First-principles data

With LDA, we obtain for the YGa3Al2 (10-10) surface (P-3m1, #164) (7.8 Å film) a work function of 4.49 eV.
With r²SCAN, we obtain for a (010) film of AlCu (about 8 Å thick (on the ordered crystal's own axes)) a work function of 4.64 eV.
Calculations on the Pd6Ag2B (111) surface (Fm-3m, #225) (13.9 Å film) with HSE12s yield a work function of 4.71 eV.
Calculations on neutral Se on the Cu site in a sheet of CuBiSeTe (32-atom cell) with r²SCAN (remark: doubtful) yield a work function of 4.79 eV.
Calculations on the CaLa2Ru (100) surface (C2/m, #12) (12.6 Å film) with r²SCAN yield a work function of 2.69 eV.
Calculations on the (101) surface of Y2Au2Bi (P4/mbm) (10.3 Å film) with HSE06 yield a work function of 3.26 eV.
With optB86b-vdW, we obtain for a nanosheet of WSnS4 (Pmmn, #59) (4 layers) a work function of 6.06 eV.
Calculations on the Co3PtNi3 (10-10) surface (P63/m, #176) (11.5 Å film) with HSE06 yield a work function of 4.20 eV.
Calculations on the Fe5Sn (10-10) surface (P-3m1, #164) (7.1 Å film) with HSE06 yield a work function of 3.67 eV.
Calculations on a (010) film of Hf4O (about 14 Å thick) with r²SCAN yield a work function of 3.46 eV.
With MS-B86bl, we obtain for the Cu3Sn (311) surface (Pm-3m, #221) (10.3 Å film) a work function of 4.31 eV.
Calculations on the La4CoTe2 (100) surface (I4/mmm, #139) (4.8 Å film) with r²SCAN yield a work function of 2.80 eV.
Calculations on the IrRh3 (110) surface (Pmmm, #47) (6.6 Å film) with GGA-PBEsol yield a work function of 5.27 eV.
Calculations on the CoRuP2 (001) surface (P21/m, #11) (17.3 Å film) with optPBE-vdW yield a work function of 5.34 eV.
Calculations on the (001) surface of Pd3PtGe2 (C2/c) (7.6 Å film) with GGA-PBEsol yield a work function of 4.71 eV.
With r²SCAN, we obtain for the HfZrCN (11-20) surface (P3m1, #156) (6.4 Å film) a work function of 3.47 eV.